## MnPt3Se8 (R-3m), (0001) surface, ending in 4 Se over MnPt3
r2SCAN+rVV10 results
shift of the outer Se atoms toward the vacuum, relative to the slab midplane: 0.01 angstrom

## brannerite-type ZnV2O6 (C2/m), vanadium-on-zinc antisite defect, growth conditions giving the lowest defect formation energy
r2SCAN with HSE06 band edges results
defect formation energy at mid-gap: -0.20 eV

## NdCu4Al8 (I4/mmm), (100)-oriented surface, NdAl4-terminated, with Al beneath
r2SCAN meta-GGA results
electron work function: 3.89 eV

## tetragonal BaTiO3 (P4mm), nitrogen substitutional on oxygen (N(O)), 2c site (0.5, 0, 0.52)
r2SCAN with HSE06 band edges results
remark: By its imaginary polar vibration the perfect crystal would distort at 0 K, and these numbers are for the undistorted form
trap level Et − Ev (3+/2+): 1.17 eV
trap depth Ec − Et (3+/2+): 2.14 eV
trap level Et − Ev (0/-): 1.47 eV
trap depth Ec − Et (0/-): 1.84 eV